Simulation summary

monoclinic GeSi11As (Cm, no. 8), spin-restricted
functional: HSE
calculated bandgap: 0.72 eV

tetragonal Cs-Pt-Ga-Sn compound CsPtGa4Sn2 (P4/mmm, no. 123)
functional: r²SCAN
calculated bandgap: 0.00 eV

Cd2ZnSe2S (Cmc21)
functional: HSE06+D3
calculated bandgap: 2.09 eV

Nb5V7O30 (Pm)
functional: HSE
calculated bandgap: 2.94 eV

tetragonal bismuth palladium oxide Bi2PdO4 (P4/ncc, no. 130)
functional: HSE
calculated bandgap: 1.55 eV

trigonal Ca4Cd5O8(OH)F (P-3m1, no. 164)
functional: HSE06+D3
calculated bandgap: 2.22 eV

monoclinic magnesium gallium telluride MgGa2Te4 (Pc, no. 7)
functional: HSE
calculated bandgap: 2.09 eV

orthorhombic titanium silicide TiSi (Cmcm, no. 63)
functional: r²SCAN
calculated bandgap: 0.00 eV
experiment: TiSi (Pnma): band gap = 0 eV (metallic, no gap)

trigonal LaBiGeO6 (P312, no. 149)
functional: r²SCAN
calculated bandgap: 2.60 eV

Li2PbO2 (I4/mmm)
functional: HSE
calculated bandgap: 2.74 eV

monoclinic LaReO4(CO3) (P21, no. 4)
functional: HSE
calculated bandgap: 4.81 eV

K12Hg2AsTe5 (R-3m)
functional: r2SCAN+rVV10
calculated bandgap: 1.40 eV